Calculated properties

Q: What does r2SCAN+rVV10 give for La$_3$As$_4$ (space group Cm, #8)?
A: The computed band gap is 0.00 eV.